Simulation summary

compound, case, method, remark, result
pair of neutral Ba and Os atoms in vacuum, lowest electronic state found, scalar-relativistic r2SCAN, -, highest occupied orbital eigenvalue εH at 0.9 Å -2.37 eV; highest occupied orbital eigenvalue εH at 1 Å -2.69 eV; highest occupied orbital eigenvalue εH at 1.1 Å -3.77 eV; highest occupied orbital eigenvalue εH at 1.2 Å -5.46 eV; highest occupied orbital eigenvalue εH at 1.3 Å -5.44 eV; highest occupied orbital eigenvalue εH at 1.4 Å -5.21 eV
bare Ru(0001), "TiCl4 adsorbed on a full inhibitor layer of (dimethylamino)trimethylsilane (bound by SiMe3(NMe2) → SiC5H14N* + ½ H2; 1.9 per nm²), less one molecule per cell,, 1.57 nm² cell", r2SCAN+rVV10, not checked against measurements, molecular adsorption energy (negative if bound) -3.69 eV
clean W(110) surface, "inhibitor layer of thiophene (bound by thiophene → C4H4S*), 1.48 nm² cell", RPBE//r2SCAN+rVV10, r2SCAN+rVV10 missed its lab check on layers' densities and losses, "θ_sat, until sites run out or further molecules gain over 2.0 eV less than the first 2.7 molecules per nm²"
gaseous Cu(thd), "name: (2,2,6,6-tetramethyl-3,5-heptanedionato)copper", PBE0-D3(BJ)//ωB97X-D3(BJ), not checked against measurements; the double hybrid and the other functionals disagree, vertical ionisation energy (VIE) 7.54 eV; adiabatic ionisation potential (AIP) 7.22 eV
gaseous MoF⁺, "quintet, cation of: molybdenum monofluoride", ωB97X-D3(BJ), -, Hirshfeld charge on Mo 1.22 e; Hirshfeld charge on F -0.22 e; Hirshfeld spin population on the Mo atom 3.84; Hirshfeld spin population on the F atom 0.16
Ir(111) under a methylated silica monolayer that faces it with 4 methyl groups per Si8O12 cell, a model of a low-k dielectric, RPA, not checked against measurements; an idealized interface; sensitive to the k-points, W_adh 0.137 J/m²
gas-phase ion-pair formation e⁻ + RhMe(CO) → Rh(CO)⁺ + CH3⁻ + e⁻, -, ωB97M-V//ωB97X-D3(BJ), "not checked against measurements; unsure, as CCSD(T) disagrees", minimum energy thermochemically required for the reaction at 0 K 9.75 eV
beta-Si3N4, "oxygen-aluminum pair (O_i–Al_Si), charge 0, spin 1/2, about C1 symmetry, nucleus: N with 1 O at 1.44 Å, 2 Si at 1.78 to 1.81 Å and 1 Al at 1.99 Å, 1.44 Å from the atom with the most spin", r2SCAN on HSE06 geometries, -, ¹⁴N NQCC 5.51 MHz; N↑ − N↓ in the atom's Voronoi cell 0.046 electrons
amorphous InGaZnO4 quenched at 3 K/ps, "O atom (neighbours Ga at 1.90 Å (which has 3 O), Zn at 1.95 Å (4 O), Zn at 2.00 Å (4 O), Zn at 2.05 Å (4 O); 2.84 Å from the defect) at an O vacancy (charge +1; the missing O was bonded to 1 Ga and 3 Zn; nearest metals Ga at 1.9 Å, Zn at 2.1 Å, Zn at 2.8 Å, Zn at 3.1 Å and Ga at 3.3 Å)", LAK on r2SCAN geometries, a learned potential made the glass; it may ionize in a larger cell; this form is never the stable one in HSE06, s-orbital spin population in the atom's PAW sphere 0.007 electrons; on-site p spin magnetisation within the PAW radius 0.062 electrons
α-Al2O3, "vacancy-germanium pair (v_Al–Ge_Al), charge +1, spin 3/2, about C3 symmetry, nucleus: O with 3 Al at 1.87 to 1.94 Å, with the most spin, mean of 3 alike", HSE06, a state with opposed spins is lower; the ground state is unsure, spin-up minus spin-down p occupation in the atom's PAW sphere 0.644 electrons
reaction CoCl* + H* → Co* + HCl* on Co/Si-terminated CoSi2(110), -, rev-vdW-DF2, this method puts whole depositions too far uphill, "surface reaction energy ΔE, each adsorbate in its own cell 0.58 eV"
SiF2I2(a) → SiF2I(a) + I(a) on NiSi(111)-Ni/Si, -, harmonic transition-state theory on optB88-vdW//rev-vdW-DF2, the same calculation in rev-vdW-DF2 missed its lab check on barriers, "log10 of the rate constant of the forward reaction in s⁻¹ at 200 °C 10.9; log10 of the rate constant of the forward reaction in s⁻¹ at 300 °C 11.3; log10 of the rate constant of the forward reaction in s⁻¹ at 400 °C 11.6; common logarithm of the rate constant of the back reaction in s⁻¹ per site, at 300 °C and unit coverages -3.0; log10 of the reaction probability per gas-surface collision at 300 °C -0.5"